Calculated properties

[transition-state theory with Eckart tunneling on PBE0-D3(BJ)//ωB97X-D3(BJ)] gas-phase reaction WCl5 + SiH(OSiH3)3 → WHCl4 + SiCl(OSiH3)3, second reactant: a molecular model of a hydride; surface modeled: silica (remark: not checked against measurements; strong spin-orbit coupling is left out): log10 of the high-pressure-limit rate constant (cm³ molecule⁻¹ s⁻¹) at 100 °C = -21.1, log10 of the high-pressure-limit rate constant (cm³ molecule⁻¹ s⁻¹) at 200 °C = -20.0, log10 of the high-pressure-limit rate constant (cm³ molecule⁻¹ s⁻¹) at 300 °C = -19.2, log10 of the high-pressure-limit rate constant (cm³ molecule⁻¹ s⁻¹) at 400 °C = -18.7
[transition-state theory with Eckart tunneling on ωB97M-V//ωB97X-D3(BJ)] the gas-phase ligand exchange MoO2I2 + Al(CH3)3 → MoO2(CH3)I + Al(CH3)2I (remark: not checked against measurements; overstated, as the saddle lies below the reactants): log10 of the high-pressure-limit rate constant (cm³ molecule⁻¹ s⁻¹) at 100 °C = -11.9, log10 of the high-pressure-limit rate constant (cm³ molecule⁻¹ s⁻¹) at 200 °C = -12.7, log10 of the high-pressure-limit rate constant (cm³ molecule⁻¹ s⁻¹) at 300 °C = -13.1, log10 of the high-pressure-limit rate constant (cm³ molecule⁻¹ s⁻¹) at 400 °C = -13.4
[transition-state theory with Eckart tunneling on r²SCAN-D4//ωB97X-D3(BJ)] gas-phase protolysis Ir(acac)(CO)2 + HI → IrI(CO)2 + Hacac, Hacac: acetylacetone (enol), acac: acetylacetonate (remark: the same calculation in ωB97M-V missed its lab check on rates): log10 of the high-pressure-limit rate constant (cm³ molecule⁻¹ s⁻¹) at 100 °C = -20.9, log10 of the high-pressure-limit rate constant (cm³ molecule⁻¹ s⁻¹) at 200 °C = -19.3, log10 of the high-pressure-limit rate constant (cm³ molecule⁻¹ s⁻¹) at 300 °C = -18.3, log10 of the high-pressure-limit rate constant (cm³ molecule⁻¹ s⁻¹) at 400 °C = -17.6
[transition-state theory with Eckart tunneling on r²SCAN-D4//ωB97X-D3(BJ)] protolytic elimination of HBr from ScBr3 + HCOOH to form Sc(HCOO)Br2 in the gas phase (remark: the same calculation in ωB97M-V missed its lab check on rates; in ωB97M-V at 300 °C it's limited by collisions, so only an upper bound; overstated, as the saddle lies below the reactants): log10 of the high-pressure-limit rate constant (cm³ molecule⁻¹ s⁻¹) at 100 °C = -9.5, log10 of the high-pressure-limit rate constant (cm³ molecule⁻¹ s⁻¹) at 200 °C = -9.4, log10 of the high-pressure-limit rate constant (cm³ molecule⁻¹ s⁻¹) at 300 °C = -9.4, log10 of the high-pressure-limit rate constant (cm³ molecule⁻¹ s⁻¹) at 400 °C = -9.4
[transition-state theory with Eckart tunneling on r²SCAN-D4//ωB97X-D3(BJ)] protolytic elimination of HCl from MoOCl3 + HI to form MoOCl2I in the gas phase (remark: the same calculation in ωB97M-V missed its lab check on rates): log10 of the high-pressure-limit rate constant (cm³ molecule⁻¹ s⁻¹) at 100 °C = -12.2, log10 of the high-pressure-limit rate constant (cm³ molecule⁻¹ s⁻¹) at 200 °C = -12.5, log10 of the high-pressure-limit rate constant (cm³ molecule⁻¹ s⁻¹) at 300 °C = -12.7, log10 of the high-pressure-limit rate constant (cm³ molecule⁻¹ s⁻¹) at 400 °C = -12.7
[transition-state theory with Eckart tunneling on PW6B95-D3(BJ)//ωB97X-D3(BJ)] the gas-phase reaction Hf(N(CH3)2)4 + cyclo[NHSiH2NHSiH2] → Hf(NHSiH2NHSiH2N(CH3)2)(N(CH3)2)3, second reactant: a molecular model of a silazane ring of two Si; surface modeled: silicon nitride (remark: not checked against measurements; a structure keeps a stray imaginary mode; overstated, as the saddle lies below the reactants): log10 of the high-pressure-limit rate constant (cm³ molecule⁻¹ s⁻¹) at 100 °C = -9.6, log10 of the high-pressure-limit rate constant (cm³ molecule⁻¹ s⁻¹) at 200 °C = -9.7, log10 of the high-pressure-limit rate constant (cm³ molecule⁻¹ s⁻¹) at 300 °C = -10.4, log10 of the high-pressure-limit rate constant (cm³ molecule⁻¹ s⁻¹) at 400 °C = -11.3
[transition-state theory with Eckart tunneling on PW6B95-D3(BJ)//ωB97X-D3(BJ)] the gas-phase protolysis BCl3 + H2O2 → BCl2OOH + HCl (remark: the same calculation in ωB97M-V missed its lab check on rates): log10 of the high-pressure-limit rate constant (cm³ molecule⁻¹ s⁻¹) at 100 °C = -21.1, log10 of the high-pressure-limit rate constant (cm³ molecule⁻¹ s⁻¹) at 200 °C = -19.6, log10 of the high-pressure-limit rate constant (cm³ molecule⁻¹ s⁻¹) at 300 °C = -18.6, log10 of the high-pressure-limit rate constant (cm³ molecule⁻¹ s⁻¹) at 400 °C = -17.8
[transition-state theory with Eckart tunneling on PBE0-D3(BJ)//ωB97X-D3(BJ)] gas-phase reaction CoCp(CO) + C6H5OH → CoH(OC6H5)Cp(CO), second reactant: a molecular model of a phenolic hydroxyl; surface modeled: an oxidised carbon mask, or a resist (remark: not checked against measurements; needs a change of spin, so may be far slower): base-10 logarithm of the bimolecular rate constant in cm³ molecule⁻¹ s⁻¹ for the singlet path at 100 °C in the high-pressure limit = -29.7, base-10 logarithm of the bimolecular rate constant in cm³ molecule⁻¹ s⁻¹ for the singlet path at 200 °C in the high-pressure limit = -27.0, base-10 logarithm of the bimolecular rate constant in cm³ molecule⁻¹ s⁻¹ for the singlet path at 300 °C in the high-pressure limit = -25.1, base-10 logarithm of the bimolecular rate constant in cm³ molecule⁻¹ s⁻¹ for the singlet path at 400 °C in the high-pressure limit = -23.8
[transition-state theory with Eckart tunneling on r²SCAN-D4//ωB97X-D3(BJ)] the gas-phase protolysis TiCl4 + HN(CH3)2 → Ti(N(CH3)2)Cl3 + HCl (remark: the same calculation in ωB97M-V missed its lab check on rates): log10 of the high-pressure-limit rate constant (cm³ molecule⁻¹ s⁻¹) at 100 °C = -19.0, log10 of the high-pressure-limit rate constant (cm³ molecule⁻¹ s⁻¹) at 200 °C = -18.0, log10 of the high-pressure-limit rate constant (cm³ molecule⁻¹ s⁻¹) at 300 °C = -17.3, log10 of the high-pressure-limit rate constant (cm³ molecule⁻¹ s⁻¹) at 400 °C = -16.7
[transition-state theory with Eckart tunneling on ωB97M-V//ωB97X-D3(BJ)] gas-phase reaction Hf(CH3O)(MeCp)2(CH3) + Si(OH)(NH2)3 → Hf(OSi(NH2)3)(CH3O)(MeCp)(CH3) + MeCpH, second reactant: a molecular model of a silanol on nitride; surface modeled: silicon nitride; MeCpH: 1-methylcyclopentadiene (remark: not checked against measurements): log10 of the high-pressure-limit rate constant (cm³ molecule⁻¹ s⁻¹) at 100 °C = -22.9, log10 of the high-pressure-limit rate constant (cm³ molecule⁻¹ s⁻¹) at 200 °C = -21.7, log10 of the high-pressure-limit rate constant (cm³ molecule⁻¹ s⁻¹) at 300 °C = -20.9, log10 of the high-pressure-limit rate constant (cm³ molecule⁻¹ s⁻¹) at 400 °C = -20.3
[transition-state theory with Eckart tunneling on PW6B95-D3(BJ)//ωB97X-D3(BJ)] metathesis reaction MoOF4 + Al(CH3)3 → MoO(CH3)F3 + Al(CH3)2F in the gas phase (remark: not checked against measurements; overstated, as the saddle lies below the reactants): log10 of the high-pressure-limit rate constant (cm³ molecule⁻¹ s⁻¹) at 100 °C = -9.5, log10 of the high-pressure-limit rate constant (cm³ molecule⁻¹ s⁻¹) at 200 °C = -9.5, log10 of the high-pressure-limit rate constant (cm³ molecule⁻¹ s⁻¹) at 300 °C = -9.7, log10 of the high-pressure-limit rate constant (cm³ molecule⁻¹ s⁻¹) at 400 °C = -10.2